Formula  System  Theory  Remark  Quadrupole coupling constant CQ(²⁷Al) [MHz]  Voronoi atomic spin population ρ [electrons]
corundum (alumina)  complex of a germanium-on-aluminum substitution and a zinc-on-aluminum substitution (Ge_{Al}–Zn_{Al}), charge -1, spin 1/2, about C3 symmetry, nucleus: Al with 6 O at 1.85 to 2.00 Å, 3.56 Å from the atom with the most spin, mean of 3 alike  PBEsol on HSE06 geometries  this charge is never the stable one  -3.79  0.002
w-aluminum nitride  complex of a calcium-on-aluminum substitution and interstitial hydrogen (Ca_{Al}–H_{i}), charge -1, spin 1/2, about Cs symmetry, nucleus: Al with 4 N at 1.88 to 1.90 Å, 4.02 Å from the atom with the most spin  DD-PBE0 on HSE06 geometries  this charge is never the stable one  2.01  0.009